Computed values

DFT-PBEsol run on NbCo3Ni3Al (space group Amm2, orthorhombic), substitutional gallium impurity at the aluminum site (GaAl), 1 in 4 finished: substitution energy = 0.58 eV
DFT-PBEsol run on Hf2IrAl3 (space group P63/mmc, hexagonal), substitutional platinum impurity at the iridium site (PtIr), 1 in 6 finished: substitution energy = -0.32 eV
PET-MAD-S 1.6 (machine-learned potential) run on InAl2BP4 (space group Amm2, orthorhombic), substitutional beryllium impurity at the boron site (BeB), 1 in 4 finished: substitution energy = -1.41 eV
r2SCAN+rVV10 run on Mg14InBi (space group P-6m2, hexagonal), substitutional silver impurity at the magnesium site (AgMg) (next to 1 Bi, 1 In and 10 Mg), 1 in 42 finished: substitution energy = -0.15 eV
DFT (r2SCAN) run on Ca2AgO6I (space group R3, rhombohedral), substitutional palladium impurity at the silver site (PdAg), 1 in 4 (remark: doubtful: it includes the strain energy of another functional's geometry) finished: substitution energy = 1.40 eV
PET-MAD-S 1.6 (machine-learned potential) run on Ti3TaAl2C2 (space group P3m1, trigonal), substitutional hafnium impurity at the titanium site (HfTi) (site 2 of 3), 1 in 12 finished: substitution energy = 0.24 eV
DFT (LDA) run on chalcopyrite CdGeP2 (space group I-42d), Re substituting for Cd, 1 in 10 (remark: doubtful: it includes the strain energy of another functional's geometry) finished: substitution energy = 1.66 eV
AM05 run on MgLa2Sn8 (space group Cmmm), Sb substituting for Sn (site 2 of 3), 1 in 24 (remark: doubtful: it includes the strain energy of another functional's geometry) finished: substitution energy = -0.08 eV